Crystal  Case  Functional  Remark  Shift of the vacuum level from the unmodified surface (against the potential deep in the slab) [eV]
initially bare α-Al2O3(1-102), after replacing 6.6 O per nm² by S  1.22 nm² cell  rev-vdW-DF2//r2SCAN+rVV10  a rebuilt layer, which a real surface needn't reach  1.39
O-adsorbed InP(110) (θ = 2.0 O/nm², initially adsorbate-free surface)  1.47 nm² surface cell  r2SCAN+rVV10  a rebuilt layer, which a real surface needn't reach; this method missed its lab check on level shifts  0.01
initially bare diamond(100), with symmetric dimers (2×1), after adsorbing 11.9 HF per nm²  1.01 nm² surface cell  rev-vdW-DF2//r2SCAN+rVV10  r2SCAN+rVV10 missed its lab check on level shifts; r2SCAN+rVV10's magnetism here may be an artefact  0.12
Ge(100)-(2×1), with one H on each dimer atom, after replacing 3.1 H per nm² by F  1.28 nm² cell  RPBE//r2SCAN+rVV10  r2SCAN+rVV10 missed its lab check on level shifts  1.11
H-adsorbed GaAs(110) (θ = 13.3 H/nm², initially adsorbate-free surface)  1.35 nm² surface cell  rev-vdW-DF2//r2SCAN+rVV10  a rebuilt layer, which a real surface needn't reach; r2SCAN+rVV10 missed its lab check on level shifts  -0.47
hydroxylated tetragonal SrTiO<sub>3</sub>(001) (SrO termination, reconstructed) with Sr-Sr bridging OH and lattice OH, after adsorbing 6.6 HCl per nm²  1.21 nm² surface cell  rev-vdW-DF2//r2SCAN+rVV10  a rebuilt layer, which a real surface needn't reach  2.03
restructured amorphous SiO<sub>2</sub> surface bearing OH groups following uptake of 0.7 HCl per nm²  1.45 nm² surface cell  HSE06//r2SCAN+rVV10  a rebuilt layer, which a real surface needn't reach; one patch of a glass that a learned potential made  0.35
initially bare monoclinic WO<sub>3</sub> (001) surface after exchanging 0.9 O nm⁻² for 2 Br apiece  1.08 nm² surface cell  r2SCAN+rVV10  -  0.22
F-adsorbed AlN(10-10) (θ = 8.6 F/nm², initially adsorbate-free surface)  0.93 nm² surface cell  rev-vdW-DF2//r2SCAN+rVV10  a rebuilt layer, which a real surface needn't reach  3.10
GaN(10-10), with one OH on each top Ga and one H on each top N, after adsorbing 1.0 HCl per nm²  0.99 nm² cell  rev-vdW-DF2//r2SCAN+rVV10  a rebuilt layer, which a real surface needn't reach  0.03
anatase TiO<sub>2</sub>(001) − 0.8 O/nm² + 0.8 S/nm² (exchange on the bare surface)  1.28 nm² surface cell  RPBE//r2SCAN+rVV10  the starting surface has a lower form  0.34
initially bare β-Si3N4(10-10), after adsorbing 3.0 HBr per nm²  1.32 nm² cell  r2SCAN+rVV10  a rebuilt layer, which a real surface needn't reach  -0.49
HCl-dosed hydroxylated m-ZrO<sub>2</sub>(001), 7.5 bridging OH/nm² before dosing and 1.9 HCl/nm² adsorbed  1.07 nm² surface cell  r2SCAN+rVV10  -  0.55